With r2SCAN+rVV10, we obtain for a short-circuited TiN(111)/Hf0.5Zr0.5O2(001)/TiN(111) capacitor with a polar Pca2_1 film and Ti-terminated electrodes (8 cation planes thick, ordered alloy, rock-salt TiN strained to fit the film, abrupt single-domain model, polarization counted from cubic fluorite, with 1 O added for each outermost cation at its top interface, polarized toward the top interface, at the interface that the polarization points toward) (remark: not checked against measurements; the film reconstructed here) a number of contacts per unit area between film Hf and electrode Ti atoms of 12.6 per nm², a minimum distance between Hf in the film and Ti in the electrode of 2.89 angstrom and an average Hf(film)–Ti(electrode) contact distance of 3.39 angstrom.